BEEF-vdW on rescaled rev-vdW-DF2 geometries run on substitutional Br at a top-layer Si site of the Si-terminated tetragonal WSi₂(112) surface, bromine relaxes away from the ideal site (remark: the same calculation in rev-vdW-DF2 missed its lab check on pure metals) finished: substitution energy ΔE_sub (Br source: HBr gas minus 0.5 H₂, Si sink: solid Si) = -0.59 eV, ΔE_seg (this site minus the equivalent site at 4.4 Å depth) = -5.01 eV